Simulation summary

Crystal  Case  Theory  Al-P distance (bond to the leaving group) [Å]
second intermediate along the pathway by which H₃PO₄ breaks the Al–P bond of Al(OH)₂(H₂O)-PH₂ (a cluster representing AlP) in water  3 further explicit waters, etchant at 1 mol/L, a path on which the metal first binds the new group; at this point: with the bond whole and a new group other than water on the metal  B3LYP-D4/C-PCM  2.377